DFT results

B33 ZrNi in Cmcm, (110) surface, 12.5 Å film by PW91 -> E_vac − EF 2.30 eV
K2NaAlAsP in Ima2 by PET-OMat-S (machine-learned potential) -> volume per atom 27.0 A^3/atom
ordered K0.25Na0.75 in Fm-3m by PW91 (remark: doubtful: it includes the strain energy of another functional's geometry) -> enthalpy of mixing ΔH_mix with respect to pure Im-3m sodium and Im-3m potassium 20.98 meV atom⁻¹
Sc3Cd(0001) surface in P63/mmc, 13.0 Å thick film by PBEsol -> calculated E_gap 0.00 eV
Sc3Al2InN6 in Pmm2 by PBEsol -> ρ 5.087 g cm⁻³, mean distance to the closest neighbouring atom 2.126 angstrom, unit cell dimension a 3.081 angstrom, length of lattice vector b 4.447 angstrom, c-axis length 9.239 angstrom, avg. distance from In to its 6 NNs 2.260 angstrom
Ga4Al2P3N3 in C222 by PBE0 -> calculated E_gap 2.57 eV
SnGeSb2Te5 in Cm, As at the Te position (site 2 of 5), sublattice concentration 1/20 by r2SCAN -> unit cell dimension a 13.60 angstrom, length of lattice vector b 6.142 angstrom, c-axis length 9.606 angstrom, ⟨d⟩ from the doped site to its 4 NNs 2.839 angstrom, atomic volume change ΔΩ/Ω0 -0.929 %
V2CoNiSi2 in R3m, neutral Si vacancy (next to 3 Co and 1 Ni), 24-site supercell by LAK (remark: doubtful) -> mean density of states in a window of roughly ±0.4 eV centred on EF 0.253 states/eV per atom
Mn2Fe2Co(110) surface in C2/m, 11.1 Å thick film by optB86b-vdW -> mean density of states in a window of roughly ±0.2 eV centred on EF 1.478 states/eV per atom, spin polarisation near the Fermi level 13.27 %, max. atomic spin moment ms 2.492 μ_B
AuCu, (110) film, thickness ≈ 10 Å by PBE -> E_vac − EF 4.81 eV
3R-MoS2 by r2SCAN+D3(BJ) -> heat of formation -1.06 eV/atom; vs expt.: MoS2 (P63/mmc): formation enthalpy -64.96 kcal/mol
TiCoCu2(110) surface in Pmmm, 6.5 Å thick film by revPBE -> calculated E_gap 0.00 eV
zinc-blende WC by r2SCAN -> mean density of states in a window of roughly ±0.4 eV centred on EF 0.508 states/eV per atom
Ni2Si(010) surface in Pnma, 7.4 Å thick film by PBEsol -> mean density of states in a window of roughly ±0.2 eV centred on EF 0.553 states/eV per atom
ordered Ga0.2Al0.8As(11-20) surface in R3m, 6.1 Å thick film by SevenNet-l3i5 (machine-learned potential) -> specific surface energy 0.67 J m-2
Au, (001) film, about 12 Å thick, with Ta for the outermost Au by PBE -> mean density of states in a window of roughly ±0.2 eV centred on EF 1.233 states/eV per atom
GaSb by PBE -> maximum phonon frequency at Γ (simulation cell) 206.0 cm^-1
ZrPtSi(001) surface in Pnma, 11.4 Å thick film by PET-OMAD-S (machine-learned potential) -> specific surface energy 2.36 J m-2
PdSe(11-20) surface in P63/mmc, 7.6 Å thick film by PBEsol -> mean density of states in a window of roughly ±0.4 eV centred on EF 0.565 states/eV per atom
Ni3Zn2Ga in P4/mmm by r2SCAN -> mean density of states in a window of roughly ±0.2 eV centred on EF 0.494 states/eV per atom
CuPt-type Ga0.5In0.5As(11-20) surface, 4.2 Å thick film by HSE06 -> E_vac − E_CBM 3.28 eV
ordered Hf0.5Ti0.5O2(100) surface in I-4m2, 3.9 Å thick film by PBEsol -> specific surface energy 0.74 J m-2
orthorhombic PtSi in Pnma, Pd at the Pt position, biaxial ε∥ = -2% on (001), 6.25% Pd by PBEsol -> mean density of states in a window of roughly ±0.4 eV centred on EF 0.247 states/eV per atom
Bi2TiWO8 in C2, N at the O position (site 4 of 4), 6.25% N substitution by PBE (remark: doubtful) -> max. atomic spin moment ms 0.500 μ_B